{"formula": "C11H8BrN3O", "sg": "P-1", "case": "at 1 GPa", "xc": "r2SCAN+D3(BJ)", "remark": "doubtful", "reciprocal of the direction-averaged inverse hole effective mass [m_0]": 2.073}
{"formula": "ZnN₆", "sg": "C2, No. 5", "xc": "GGA-PBEsol", "reciprocal of the direction-averaged inverse hole effective mass [m_0]": 1.768, "median energy of optical transitions [eV]": 5.737}
{"formula": "Mg₂CdZnTe₄", "sg": "Cm, No. 8", "case": "-1.5% uniaxial strain along [001]", "xc": "GGA-PBEsol", "reciprocal of the direction-averaged inverse hole effective mass [m_0]": 0.363}
{"formula": "BaSrYVO6", "sg": "I-4", "case": "on the lattice of BaSrYTaO6", "xc": "HSE", "remark": "doubtful", "reciprocal of the direction-averaged inverse hole effective mass [m_0]": 1.705}